DFT results

AlRu2Zr [Fm-3m]; r2SCAN; real dielectric function ε1(633 nm): 13; imaginary permittivity ε″ at 633 nm: 20
IrNiRh [Imm2]; r2SCAN; real dielectric function ε1(633 nm): -31; imaginary permittivity ε″ at 633 nm: 35
Pd2CuSn [Pmmn]; r2SCAN; real dielectric function ε1(633 nm): -4.1; imaginary permittivity ε″ at 633 nm: 8.4
BaRh5Sb2 [Immm]; r2SCAN; real dielectric function ε1(633 nm): -6.5; imaginary permittivity ε″ at 633 nm: 22
Ge4SbTe5 [Immm]; r2SCAN+rVV10; real dielectric function ε1(633 nm): -34; imaginary permittivity ε″ at 633 nm: 33
RhW2 [I4/mmm]; r2SCAN; real dielectric function ε1(633 nm): -0.48; imaginary permittivity ε″ at 633 nm: 34
rock-salt OSc; r2SCAN; real dielectric function ε1(633 nm): -12; imaginary permittivity ε″ at 633 nm: 1.9
HfLiPd6 [P4/mmm]; r2SCAN; real dielectric function ε1(633 nm): 9.5; imaginary permittivity ε″ at 633 nm: 20
Au4Y3Zn7 [C2/m]; r2SCAN; real dielectric function ε1(633 nm): -11; imaginary permittivity ε″ at 633 nm: 17
AlCu6Zn5 [Cmmm]; r2SCAN; real dielectric function ε1(633 nm): -9.8; imaginary permittivity ε″ at 633 nm: 2.2
Y2Mg3In3 [Pmmm]; r2SCAN; real dielectric function ε1(633 nm): -3.1; imaginary permittivity ε″ at 633 nm: 25
Ca4MgZn2 [R-3m]; r2SCAN; real dielectric function ε1(633 nm): -5.9; imaginary permittivity ε″ at 633 nm: 6.3
Tl3Pb2BiSe6 [C2/m]; r2SCAN+rVV10; real dielectric function ε1(633 nm): 11; imaginary permittivity ε″ at 633 nm: 8.0
SnSb11 [P3m1]; r2SCAN+rVV10; real dielectric function ε1(633 nm): -14; imaginary permittivity ε″ at 633 nm: 51
Mg5IrAu2 [Pbam]; r2SCAN; real dielectric function ε1(633 nm): -13; imaginary permittivity ε″ at 633 nm: 21
Al6Cu6Sr [Immm]; r2SCAN; real dielectric function ε1(633 nm): -3.4; imaginary permittivity ε″ at 633 nm: 19
Mg5TiPd6 [Cmmm]; r2SCAN; real dielectric function ε1(633 nm): -11; imaginary permittivity ε″ at 633 nm: 17
As2CaRh2 [I4/mmm]; r2SCAN; real dielectric function ε1(633 nm): 1.5; imaginary permittivity ε″ at 633 nm: 17
GaTiY [P4/nmm]; r2SCAN; real dielectric function ε1(633 nm): -0.62; imaginary permittivity ε″ at 633 nm: 19
CCoGaLa2 [P4/mmm]; r2SCAN; real dielectric function ε1(633 nm): -7.2; imaginary permittivity ε″ at 633 nm: 16
IrMg4Pt3 [P4/mmm]; r2SCAN; real dielectric function ε1(633 nm): -14; imaginary permittivity ε″ at 633 nm: 20
AsCoNb4 [P4/mcc]; r2SCAN; real dielectric function ε1(633 nm): 5.5; imaginary permittivity ε″ at 633 nm: 32
CuLaSi2Zn [I-4m2]; r2SCAN; real dielectric function ε1(633 nm): 5.5; imaginary permittivity ε″ at 633 nm: 21
ScTiZr [P-6m2]; r2SCAN; real dielectric function ε1(633 nm): 0.09; imaginary permittivity ε″ at 633 nm: 28